Calculated properties

| Crystal | Symmetry | System | Functional | Remark | Result |
|---|---|---|---|---|---|
| Ag1 As2 Cu1 Sr2 | #187 | Se(As) center (next to 3 Ag), 1 out of 24 | DFT-r2SCAN | - | calculated largest Eg near the Fermi energy 0.249 eV; calculated electronic gap between occupied and empty levels 0.000 eV |
| O4 Rh1 Sc1 Zn1 | #74 | neutral Vac(Zn) center, relative to the pure elements, supercell of 28 atoms | DFT (LDA) | doubtful: it includes the strain energy of another functional's geometry | defect formation energy 3.78 eV |
| Li2SnI4 | C2/m | - | DFT-PBEsol | - | lattice parameter along the a axis 15.69 Å; b 4.389 Å; lattice constant c 7.331 Å; mass density 4.636 g/cm^3; mean NN distance 2.922 Å; average distance d_avg from Sn to the 6 nearest atoms 3.154 Å |
| Ca1 Cu4 In1 | #216 | neutral N(i) center, relative to the pure elements, supercell of 24 atoms | OFR2 | doubtful: it includes the strain energy of another functional's geometry | defect formation energy 0.63 eV |
| NbWS2Se2 | P3m1 | - | TASK | - | DOS near EF (about ±0.4 eV) 0.349 states/eV per atom |
| Al6 Co1 Ni1 | #160 | (11-20) surface, thickness t = 4.1 Å | DFT-r2SCAN | - | calculated band gap Eg 0.00 eV |
| ordered Hf0.5Zr0.5SnS4 | #12 | Se(S) center (next to 1 Hf, 1 Sn and 1 Zr), 1 out of 16 | HSE06@PBE | - | calculated largest Eg near the Fermi energy 1.019 eV; calculated electronic gap between occupied and empty levels 1.019 eV |
| C1 Ge1 Si9 Sn3 | #8 | - | PET-OMat-S (machine-learned potential) | - | atomic volume 21.4 A^3/atom |